First-principles data

formula  symmetry  functional  average DOS within approximately ±0.2 eV of the Fermi level [states/eV per atom]
Ga2PSb  No. 156  DFT (PBEsol)  0.057